- Cu2Si in No. 189: DFT-LDA DOS near E_F (about ±0.2 eV) 0.234 states/eV per atom
- AgAl5(10-10) surface in No. 164, 12.4 Å thick film: mBEEF DOS near E_F (about ±0.2 eV) 0.355 states/eV per atom
- C2NiSc(100) surface in No. 129, 10.0 Å thick film: SG4 DOS near E_F (about ±0.2 eV) 0.471 states/eV per atom
- CoCrV2(110) surface in No. 123, 4.1 Å thick film: N12 DOS near E_F (about ±0.2 eV) 1.454 states/eV per atom, degree of spin polarisation around E_F -7.85 %, maximum spin magnetic moment on a single atom 0.371 Bohr magnetons
- NpOs2Si2(100) surface in No. 139, 4.1 Å thick film: DFT (PBEsol) (remark: doubtful) DOS near E_F (about ±0.2 eV) 1.586 states/eV per atom, maximum spin magnetic moment on a single atom 2.313 Bohr magnetons
- CoPdPt2(11-20) surface in No. 166, 8.1 Å thick film: HSE12 DOS near E_F (about ±0.2 eV) 0.229 states/eV per atom, degree of spin polarisation around E_F -17.19 %, maximum spin magnetic moment on a single atom 2.545 Bohr magnetons
- Cu4Pd5W(110) surface in No. 123, 7.9 Å thick film: HSE06 hybrid DFT DOS near E_F (about ±0.2 eV) 0.358 states/eV per atom
- CaLa2Pt2 in P4/mbm, (100) surface, 11.9 Å film: DFT (PBEsol) DOS near E_F (about ±0.2 eV) 0.908 states/eV per atom
- Ba4Mg5Y(110) surface in No. 123, 8.7 Å thick film: r2SCAN meta-GGA DOS near E_F (about ±0.2 eV) 1.185 states/eV per atom
- Pt8Ag in I4/mmm, (100) surface, 20.2 Å film: r2SCAN meta-GGA DOS near E_F (about ±0.2 eV) 1.164 states/eV per atom
- AlCa2Sr, (110)-oriented slab, about 8 Å thick, orientation given in the ordered crystal's axes, with yttrium in place of the outermost calcium: r2SCAN meta-GGA DOS near E_F (about ±0.2 eV) 1.155 states/eV per atom
- Ca2IN2 in No. 15: DFT-LDA DOS near E_F (about ±0.2 eV) 0.427 states/eV per atom
- Y4N3 in R-3m, (11-20) surface, 3.5 Å film: r²SCAN+D3(BJ)-ATM DOS near E_F (about ±0.2 eV) 0.574 states/eV per atom
- AuNiPdTi(100) surface in No. 119, 11.5 Å thick film: DFT (PBEsol) DOS near E_F (about ±0.2 eV) 0.707 states/eV per atom
- Y4ScS4 in I4/m, (101) surface, 9.1 Å film: DFT-LDA DOS near E_F (about ±0.2 eV) 0.734 states/eV per atom
- MgZr2N3 in Pnma, (001) surface, 9.5 Å film: r2SCAN meta-GGA DOS near E_F (about ±0.2 eV) 0.260 states/eV per atom